1. orthorhombic Al3Fe3Pt2RuTi3 (Imm2): r²SCAN (remark: doubtful) energy of mixing from TiRuFeAl and TiPtFeAl in the F-43m structure -31.41 meV/atom, Poisson's ratio (Hill average) 0.248, longitudinal speed of sound in a polycrystal 6.025 km/s, transverse speed of sound in a polycrystal 3.487 km/s, elastic Debye temperature 484.4 K